{"formula": "V6CoAu intermetallic", "sg": "Pm-3", "xc": "r2SCAN", "ε_2 at 3 eV excluding the intraband (Drude) term": 17, "ε_2 at 5 eV excluding the intraband (Drude) term": 8.2}
{"formula": "Ca2MgCu3Sn4 intermetallic", "sg": "P-4m2", "xc": "r2SCAN", "ε_2 at 0.5 eV excluding the intraband (Drude) term": 44, "ε_2 at 0.75 eV excluding the intraband (Drude) term": 25, "ε_2 at 1 eV excluding the intraband (Drude) term": 17, "ε_2 at 1.25 eV excluding the intraband (Drude) term": 15, "ε_2 at 1.5 eV excluding the intraband (Drude) term": 21, "ε_2 at 2 eV excluding the intraband (Drude) term": 14}